Q: What does r2SCAN give for the (0001) BaZr(PO4)2 surface [#164]?
A: The specific surface energy is 0.62 J/m2.

Task: estimate the r2SCAN result for the (0001) Ba4Ta2O9 surface [#174] (remark: may be polar).
Answer: specific surface energy 0.93 J/m2